According to r2SCAN+rVV10, C10H9BrO2 (space group P-1, no. 2) has an electrons per atom (filled shells, Br 4p) of 5.0 and a band centre from the valence band top (filled shells, Br 4p) of -2.64 eV.

At the r²SCAN level, AlZnTi4N2 (space group P-6m2, no. 187) shows an electrons per atom (filled shells, N 2p) of 4.1 and a band centre from the Fermi level (filled shells, N 2p) of -5.54 eV.

At the r2SCAN+rVV10 level, C18H24CuN6O10 (space group P-1) shows an electrons per atom (filled shells, C 2p) of 2.6, a band centre from the valence band top (filled shells, C 2p) of -5.25 eV, an electrons per atom (filled shells, O 2p) of 4.9 and a band centre from the valence band top (filled shells, O 2p) of -3.83 eV.

According to r²SCAN, Al3IrY2 (space group P6_3/mmc, no. 194) has an electrons per atom (filled shells, Y 4d) of 2.1, a band centre from the Fermi level (filled shells, Y 4d) of -2.39 eV, an electrons per atom (filled shells, Ir 5d) of 8.0, a band centre from the Fermi level (filled shells, Ir 5d) of -3.09 eV, an electrons per atom (filled shells, Al 3p) of 2.3 and a band centre from the Fermi level (filled shells, Al 3p) of -3.25 eV.

According to r²SCAN, silver zinc phosphate (space group P2_1, no. 4) has an electrons per atom (filled shells, O 2p) of 5.1 and a band centre from the valence band top (filled shells, O 2p) of -3.69 eV.

At the r2SCAN+rVV10 level, dithallium oxide (space group R-3m, no. 166) shows an electrons per atom (filled shells, Tl 6s) of 1.6, a band centre from the valence band top (filled shells, Tl 6s) of -4.10 eV, an electrons per atom (filled shells, Tl 6p) of 0.9, a band centre from the valence band top (filled shells, Tl 6p) of -3.11 eV, an electrons per atom (filled shells, O 2p) of 4.9 and a band centre from the valence band top (filled shells, O 2p) of -2.33 eV.

According to r²SCAN, CuZnTi(PO4)3 (space group R3c) has an electrons per atom (filled shells, P 3p) of 1.0, a band centre from the valence band top (filled shells, P 3p) of -5.27 eV, an electrons per atom (filled shells, O 2p) of 5.0 and a band centre from the valence band top (filled shells, O 2p) of -3.10 eV.

According to r2SCAN+rVV10, Cs2AgSb (space group Cmcm) has an electrons per atom (filled shells, Cs 5p) of 6.0, a band centre from the valence band top (filled shells, Cs 5p) of -9.63 eV, an electrons per atom (filled shells, Ag 4d) of 9.9, a band centre from the valence band top (filled shells, Ag 4d) of -3.93 eV, an electrons per atom (filled shells, Sb 5s) of 1.7 and a band centre from the valence band top (filled shells, Sb 5s) of -8.03 eV.

According to r2SCAN+rVV10, Ga2PbBr4 (space group Cmmm, no. 65) has an electrons per atom (filled shells, Pb 6s) of 2.0, a band centre from the valence band top (filled shells, Pb 6s) of -8.03 eV, an electrons per atom (filled shells, Pb 6p) of 1.3, an electrons per atom (filled shells, Ga 4s) of 1.9, a band centre from the valence band top (filled shells, Ga 4s) of -3.95 eV and an electrons per atom (filled shells, Ga 4p) of 1.0.

According to r²SCAN, Ga8Cu3Ca3 (space group C2/m, no. 12) has an electrons per atom (filled shells, Cu 3d) of 9.7, a band centre from the Fermi level (filled shells, Cu 3d) of -3.34 eV, an electrons per atom (filled shells, Ga 4s) of 1.2, a band centre from the Fermi level (filled shells, Ga 4s) of -6.34 eV, an electrons per atom (filled shells, Ga 4p) of 2.4 and a band centre from the Fermi level (filled shells, Ga 4p) of -3.13 eV.

At the r²SCAN level, Sn3In3Y10 (space group P-62m, no. 189) shows an electrons per atom (filled shells, Y 4d) of 1.9, a band centre from the Fermi level (filled shells, Y 4d) of -1.43 eV, an electrons per atom (filled shells, In 5s) of 1.2, a band centre from the Fermi level (filled shells, In 5s) of -5.43 eV, an electrons per atom (filled shells, In 5p) of 2.6 and a band centre from the Fermi level (filled shells, In 5p) of -1.32 eV.

At the r²SCAN level, Pb3Th5 (space group P6_3/mcm, no. 193) shows an electrons per atom (filled shells, Pb 6p) of 2.7 and a band centre from the Fermi level (filled shells, Pb 6p) of -2.08 eV.

According to r²SCAN, ordered Sr0.25Ca0.75Zn2 (space group R3m, no. 160) has an electrons per atom (filled shells, Zn 3d) of 10 and a band centre from the Fermi level (filled shells, Zn 3d) of -7.27 eV.

According to r²SCAN, MgMn6Si6 (space group P6/mmm) has an electrons per atom (filled shells, Mn 3d) of 6.0, a band centre from the Fermi level (filled shells, Mn 3d) of -2.05 eV, an electrons per atom (filled shells, Si 3p) of 3.0 and a band centre from the Fermi level (filled shells, Si 3p) of -3.68 eV.

According to r²SCAN, SmRh2B2C (space group I4/mmm) has an electrons per atom (filled shells, Sm 5d) of 1.8, a band centre from the Fermi level (filled shells, Sm 5d) of -3.08 eV, an electrons per atom (filled shells, Rh 4d) of 8.2, a band centre from the Fermi level (filled shells, Rh 4d) of -2.60 eV, an electrons per atom (filled shells, B 2p) of 2.4 and a band centre from the Fermi level (filled shells, B 2p) of -4.44 eV.

At the r²SCAN level, BaNi2In (space group Pmma) shows an electrons per atom (filled shells, Ba 5p) of 5.9, a band centre from the Fermi level (filled shells, Ba 5p) of -13.71 eV, an electrons per atom (filled shells, Ni 3d) of 8.9, a band centre from the Fermi level (filled shells, Ni 3d) of -1.56 eV, an electrons per atom (filled shells, In 5s) of 1.6 and a band centre from the Fermi level (filled shells, In 5s) of -5.60 eV.

At the r²SCAN level, D03 WTa3 shows an electrons per atom (filled shells, Ta 5d) of 4.0, a band centre from the Fermi level (filled shells, Ta 5d) of -1.88 eV, an electrons per atom (filled shells, W 5d) of 5.0 and a band centre from the Fermi level (filled shells, W 5d) of -1.97 eV.

According to r²SCAN, Sr7CaRh2O12 (space group R32) has an electrons per atom (filled shells, Rh 4d) of 7.0, a band centre from the valence band top (filled shells, Rh 4d) of -3.38 eV, an electrons per atom (filled shells, O 2p) of 5.2 and a band centre from the valence band top (filled shells, O 2p) of -2.66 eV.

At the r2SCAN+U level, CoLi2P2O7 (space group C2/c, no. 15) shows an electrons per atom (filled shells, Co 3d) of 7.1, a band centre from the valence band top (filled shells, Co 3d) of -2.65 eV, an electrons per atom (filled shells, P 3p) of 1.1, a band centre from the valence band top (filled shells, P 3p) of -5.64 eV, an electrons per atom (filled shells, O 2p) of 5.1 and a band centre from the valence band top (filled shells, O 2p) of -3.35 eV.

At the r²SCAN level, InZn5Ni6 (space group Immm, no. 71) shows an electrons per atom (filled shells, In 5p) of 3.0 and a band centre from the Fermi level (filled shells, In 5p) of -4.25 eV.

At the r2SCAN+rVV10 level, PuSc2Li3Te6 (space group C2/m, no. 12) shows an electrons per atom (filled shells, Sc 3d) of 1.6, a band centre from the valence band top (filled shells, Sc 3d) of -2.32 eV, an electrons per atom (filled shells, Pu 6d) of 2.2, an electrons per atom (filled shells, Pu 5f) of 5.4, a band centre from the valence band top (filled shells, Pu 5f) of -0.78 eV and an electrons per atom (filled shells, Te 5s) of 1.7.

According to r2SCAN+rVV10, VSe2 (space group P63/mmc) has an electrons per atom (filled shells, V 3d) of 3.8, a band centre from the Fermi level (filled shells, V 3d) of -2.51 eV, an electrons per atom (filled shells, Se 4p) of 4.4 and a band centre from the Fermi level (filled shells, Se 4p) of -3.33 eV.

According to r2SCAN+U, Cr2FeRbO8 (space group Pnma, no. 62) has an electrons per atom (filled shells, O 2p) of 4.7 and a band centre from the valence band top (filled shells, O 2p) of -2.18 eV.

According to r²SCAN, Nb2CoS4 (space group Pnnm, no. 58) has an electrons per atom (filled shells, Co 3d) of 7.6, a band centre from the Fermi level (filled shells, Co 3d) of -2.57 eV, an electrons per atom (filled shells, Nb 4d) of 4.2, a band centre from the Fermi level (filled shells, Nb 4d) of -3.45 eV, an electrons per atom (filled shells, S 3p) of 4.5 and a band centre from the Fermi level (filled shells, S 3p) of -4.48 eV.